DFT results

TiO2(B) [C2/m] by DFT-r2SCAN => area-averaged γ of the equilibrium crystal shape (ECS) 0.78 J/m², surface area fraction of the dominant form on the equilibrium crystal shape 36 %, ECS flatness 1.12, elongation of the crystal's equilibrium form 1.38, Wadell sphericity of the Wulff polyhedron 0.86, 5 nm particle formation energy -3.243 eV/atom; vs measured: TiO2 (rutile, P42/mnm): mean surface energy = 2.2 J/m² (anhydrous surface)
CaCd₂Si₂I₆F₈ [P3̄] by DFT-r2SCAN => net magnetic moment μ 0.00 μB per atom